Q: What does MS1 give for the (010) surface of Ag₂ThBa₂Se₅ [C2/m] (thickness t = 4.3 Å)?
A: The VBM depth below vacuum is 4.92 eV.

Q: What does hybrid DFT (HSE06) give for a (112̄0)-oriented slab of barium hexafluoronickelate(IV) (roughly 11 angstroms thick)?
A: The VBM depth below vacuum is 10.54 eV.

Q: What does HSE06+D3 give for an isolated sheet of ZrSe₂Cl₂ [C2/m] (2 monolayers)?
A: The VBM depth below vacuum is 6.39 eV.

Q: What does HSE03 give for the (100) surface of SnPb₄Te₅ [Immm] (thickness t = 4.5 Å)?
A: The VBM depth below vacuum is 4.79 eV.

Q: What does sX-LDA give for the (101̄0) surface of aluminum(III) oxide [P6₃/mmc] (thickness t = 10.5 Å)?
A: The VBM depth below vacuum is 7.43 eV.

Q: What does DFT-PBEsol give for the (112̄0) surface of PtBaTe [P6₃/mmc] (thickness t = 6.9 Å)?
A: The VBM depth below vacuum is 3.69 eV.

Q: What does DFT-PBEsol give for the (010) surface of HfTlS₂F [P2₁/m] (thickness t = 3.6 Å)?
A: The VBM depth below vacuum is 6.13 eV.

Q: What does DFT (r2SCAN) give for the (101) surface of BiBaS₂F [P4/nmm] (thickness t = 11.8 Å)?
A: The VBM depth below vacuum is 4.08 eV.

Task: estimate the r²SCAN+D3(BJ)-ATM result for the (110) surface of LuRbFr₂F₆ [Fm3̄m] (thickness t = 6.8 Å).
Answer: VBM depth below vacuum 6.33 eV

Q: What does DFT (r2SCAN) give for an isolated sheet of ZnSnSSe (remark: doubtful)?
A: The VBM depth below vacuum is 5.87 eV.

Q: What does r²SCAN+D3(BJ) give for a sheet of MnS6F2 [C2/m] (1 layer) (remark: not the ground state)?
A: The VBM depth below vacuum is 5.23 eV.

Q: What does hybrid DFT (HSE06) give for the (112̄0) surface of TlKO₂ [R3̄m] (thickness t = 6.9 Å)?
A: The VBM depth below vacuum is 5.39 eV.

Q: What does r²SCAN+D3(BJ) give for the (010) surface of CuLaO₃ [Pbcm] (thickness t = 19.0 Å)?
A: The VBM depth below vacuum is 4.85 eV.

Q: What does EV93 give for the (010) surface of Cs2Cd2OSe2 [C2/m] (10.8 Å film)?
A: The VBM depth below vacuum is 4.07 eV.

Task: estimate the DFT (r2SCAN) result for the (11-20) surface of SrCuP [P-6m2] (14.1 Å film).
Answer: VBM depth below vacuum 2.95 eV

Task: estimate the PBEsol+D3(BJ) result for an isolated sheet of diarsenic triselenide [P3̄m1] (2 monolayers).
Answer: VBM depth below vacuum 5.02 eV

Task: estimate the hybrid DFT (HSE06) result for an isolated sheet of molybdenum(IV) telluride.
Answer: VBM depth below vacuum 5.27 eV

Q: What does DFT-PBEsol give for the (10-11) surface of BaBi2O6 [P-31m] (3.7 Å film)?
A: The VBM depth below vacuum is 6.38 eV.

Q: What does DFT (r2SCAN) give for a Cl_Br center in a sheet of CaOBr (1 in every 8 substituted) (remark: doubtful)?
A: The VBM depth below vacuum is 7.74 eV.

Q: What does DFT (LDA) give for S substituting for O in a sheet of Ge2O3 (1 in 18) (remark: doubtful)?
A: The VBM depth below vacuum is 6.05 eV.

Task: estimate the DFT-PBEsol result for the (112̄0) surface of LuLiTe₂ [R3̄m] (thickness t = 14.7 Å).
Answer: VBM depth below vacuum 4.74 eV

Q: What does HSEsol+SOC give for the (100) surface of Cs₂GeF₂Cl₄ [I4/mmm] (thickness t = 14.0 Å)?
A: The VBM depth below vacuum is 7.68 eV.

Q: What does DFT (r2SCAN) give for the (010) surface of Ga₃In₂N₃As₂ [Cm] (thickness t = 5.4 Å)?
A: The VBM depth below vacuum is 5.33 eV.

Q: What does hybrid DFT (HSE06) give for the (10-10) surface of Li3LaAs2 [P-3m1] (18.7 Å film)?
A: The VBM depth below vacuum is 4.29 eV.

Q: What does rVV10 give for an isolated sheet of ZrS₂Br₂ [P1̄] (1-layer-thick film)?
A: The VBM depth below vacuum is 6.31 eV.

Q: What does hybrid DFT (HSE06) give for Se substituting for S in a sheet of ZrS2 (3.12% Se)?
A: The VBM depth below vacuum is 7.06 eV.

Task: estimate the hybrid DFT (HSE06) result for the (100) surface of Sr2CdAs2 [Cmc21] (8.8 Å film).
Answer: VBM depth below vacuum 3.98 eV

Q: What does DFT-PBEsol give for the (110) surface of Al2NP [Pmc21] (12.0 Å film)?
A: The VBM depth below vacuum is 5.34 eV.

Task: estimate the DFT (LDA) result for a sheet of GaSF [R3m] (1 layer) (remark: doubtful).
Answer: VBM depth below vacuum 7.20 eV

Q: What does DFT-PBEsol give for the (001) surface of Zr₅Te₄ [I4/m] (thickness t = 3.8 Å)?
A: The VBM depth below vacuum is 3.90 eV.

Q: What does PBEsol+D3(BJ) give for the (100) surface of AlZn₂NO₂ [Cmc2₁] (thickness t = 14.2 Å)?
A: The VBM depth below vacuum is 5.66 eV.

Task: estimate the rVV10 result for an isolated sheet of silicon monotelluride [P3̄m1] (1-layer-thick film).
Answer: VBM depth below vacuum 4.06 eV